YbAu₂In₄ (P2₁/m, #11) / DFT-r2SCAN / ρλ along the worst axis 29.8 ×10⁻¹⁶ Ω m²
Al(SH)S (Pm, #6) / DFT-HSE06 / theoretical band gap 4.64 eV
BaSrSeS (R3m, #160) / r2SCAN+rVV10 / shortest Sr–S distance 3.07 angstrom / shortest Sr–Se distance 3.13 angstrom / shortest Ba–S distance 3.18 angstrom
CoCmO3 (R-3c) / r2SCAN+U / Cm spin moment magnitude (with SOC) 6.20 μ_B
Ta₄V₉ (R-3m, #166) / DFT-r2SCAN / theoretical band gap 0.00 eV
ThCoGa4 (Cmcm) / DFT-r2SCAN / density of states at the Fermi energy including spin-orbit interaction 0.40 per eV per atom
ScHf₃Cu₂ (P4mm, #99) / DFT-r2SCAN / L* 79 / color coordinate a* -4 / CIELAB b* 2 / chroma C* 5
Ca₂Rh₃Bi₄ (Fmmm, #69) / DFT-r2SCAN / partial DOS of Ca 3d states at EF per eV and Ca atom 0.13 / partial DOS of Rh 4d states at EF per eV and Rh atom 0.58 / partial DOS of Bi 6s states at EF per eV and Bi atom 0.020 / partial DOS of Bi 6p states at EF per eV and Bi atom 0.30
Sr2Ni(SeO3)2Cl2 (P21/c) / r2SCAN+U / density of states effective mass for electrons 24 m₀ / NC (300 K) 2.9e+21 cm⁻³ / energy offset of the next same-spin conduction band 0.00 eV / effective mass of a hole (m*h) 6.2 m₀ / mdh* 11 m₀ / Nv at 300 K 9.2e+20 cm⁻³
FrRb₃At₄ (Cmmm, #65) / r2SCAN+rVV10 / shortest Rb–At distance 3.70 angstrom / shortest Fr–At distance 3.91 angstrom
RuV₃S₆ (P-1, #2) / DFT-r2SCAN / partial DOS of Ru 4d states at EF per eV and Ru atom 0.37 / partial DOS of V 3d states at EF per eV and V atom 0.54 / partial DOS of S 3p states at EF per eV and S atom 0.15
TaPt6Cu5 (Cmmm) / DFT-r2SCAN / Ta 5d orbital occupancy per atom 3.8 / occupied Ta 5d band center relative to the Fermi level -4.18 eV / Pt 5d orbital occupancy per atom 9.1 / occupied Pt 5d band center relative to the Fermi level -3.59 eV / Cu 3d orbital occupancy per atom 9.7 / occupied Cu 3d band center relative to the Fermi level -2.58 eV
Ir₂ZnGe (P4/mmm, #123) / DFT-r2SCAN / electronic DOS at the Fermi energy 0.33 per eV per atom
Lu₅Au₂Te₂ (Cmce, #64) / r2SCAN+rVV10 / shortest Lu–Au distance 2.88 angstrom / shortest Lu–Te distance 3.11 angstrom
PtN₂Se₂ (C2/m, #12) / DFT-HSE06 / theoretical smallest valence-to-conduction band separation at the same k-point 2.25 eV / theoretical fundamental gap including spin–orbit effects 1.81 eV / theoretical smallest direct gap including spin–orbit coupling (SOC) 2.13 eV
α-AgSO₄ (C2/c, #15) / DFT-r2SCAN / hole mass 4° off [10−1] 1.7 m₀ / hole mass 20° off [101] 3.0 m₀ / b-axis hole mass mh,b 3.2 m₀
Sn₅AsSe₄ (I4/m, #87) / r2SCAN+rVV10 / Re εr at 633 nm wavelength 17 / Im(ε) at 633 nm 46
K₄Pu₃ZrO₁₂ (Im-3m, #229) / DFT-r2SCAN / spacing between the uppermost valence band and the next one of like spin 0.26 eV
CoIn₂IO₈ (Cmmm, #65) / DFT-r2SCAN / magnetic moment 0.00 μB per atom
CoIrCl6 (P1) / r2SCAN+U+rVV10 / ρλ along the worst axis 83.7 ×10⁻¹⁶ Ω m² / current spin polarisation P 100 %
HgRuF₆ (P-1, #2) / DFT-r2SCAN / Bader partial charge averaged over Hg sites 1.41 e / Bader partial charge averaged over Ru sites 2.23 e / Bader partial charge averaged over F sites -0.61 e
Ag₂CoSn₃Se₈ (R-3m, #166) / DFT-r2SCAN / net magnetization 0.034 T / spin polarisation P(EF) 99 %
Ca₂LaSi₆ (P6/mmm, #191) / DFT-r2SCAN / EFG tensor eigenvalue Vzz for Ca -0.13 ×10²¹ V/m² / calcium electric field gradient (EFG) asymmetry parameter 0.00 / Ca quadrupolar coupling constant CQ (absolute value) 0.129 MHz / highest NQR transition frequency for Ca 0.028 MHz / EFG tensor eigenvalue Vzz for La 1.43 ×10²¹ V/m² / lanthanum electric field gradient (EFG) asymmetry parameter 0.00
CuZnF₄ (C2/c, #15) / DFT-r2SCAN / conduction-band effective mass along c 12 m₀ / electron effective mass along [010] 45 m₀